First-principles data

compound & space group & case & functional & remark & result \\
\hline
Pt$_2$AgAuGa$_4$ intermetallic & Pm, no. 6 & under biaxial strain of +2% in the (010) plane, other dimensions fixed & DFT (r2SCAN) & - & density of states within about 0.2 eV of the Fermi level 0.258 states/eV per atom; mean in-plane stress, positive in tension 4.976 GPa \\
lanthanum lithium cadmium arsenide (LaLiCdAs$_2$) & P3m1, no. 156 & under biaxial strain of +1.5% in the (0001) plane, other dimensions fixed & DFT (LDA) & doubtful: the result may owe much to the strain of another method's geometry & electron effective mass 0.14 m_e \\
rubidium niobium oxide (RbNbO$_3$) & R3m, no. 160 & - & MACE-MPA-0 (machine-learned potential) & - & formation energy -2.52 eV/atom \\
ThBi intermetallic & Imma, no. 74 & - & DFT (r2SCAN) & - & volume 30.8 Å³/atom \\
Cu2NiO2 & C2/c & spins 90° spiral & hybrid DFT (HSE06) & doubtful & computed band gap 1.74 eV \\
M'-type LuO$_4$Ta & - & - & hybrid DFT (HSE06) & - & extinction coefficient at 589 nm 0.000 \\
HfLuNO$_2$ & Imma, no. 74 & - & B1WC & - & computed smallest direct gap 1.752 eV; median energy of the optical transitions 7.939 eV \\
BaSrAgCuO4 & Pmmm & +1.2% shear strain between [100] and [001] & DFT (LDA) & - & density of states within about 0.2 eV of the Fermi level 0.214 states/eV per atom \\
Al$_3$Ir$_4$MgRh$_4$Zn$_4$ & P$\bar{4}$2m, no. 111 & - & optPBE-vdW & - & computed band gap 0.00 eV \\
MnFe$_{14}$Al intermetallic & Cmmm, no. 65 & +1.5% strain along [001], no Poisson relaxation & MACE-MPA-0 (machine-learned potential) & - & energy relative to the unstrained cell 2.540 meV/atom; uniaxial stress, positive in tension 4.570 GPa \\
magnesium niobium nitride (Mg$_2$NbN$_3$) & Cmce, no. 64 & - & hybrid DFT (HSE06) & - & computed band gap 2.44 eV \\
ordered FeAl$_{1.5}$Ga$_{0.5}$ & C2, no. 5 & - & DFT (r2SCAN) & - & mean distance from the Fe site to its 10 nearest neighbours 2.560 Å \\